Simulation summary

α-PbO2-type TiO2 with 2 Al for Ti and 1 O vacancy in 8 formula units (one quasi-random cell, stress-free) was studied in r²SCAN+rVV10 (remark: this method missed its lab check; these methods wrongly put other TiO2 phases below rutile; the α-PbO2-type cell's phonons weren't tested), where its energy relative to rutile equals 6.4 meV per formula unit. Cu-segregated Mo(001)/TiN(001) coincidence interface (substituting for Mo 1.8 Å from the interface plane, one solute atom per 0.79 nm², matched at 8:9 surface cells, rotated by 45°, TiN strained by -0.7% and -0.7%) was studied in r²SCAN (remark: not checked against measurements; an idealized interface, with no sites tried inside the TiN), where its E_seg vs. substitutional solute in bulk Mo (E_seg < 0: segregation favored) equals -2.33 eV.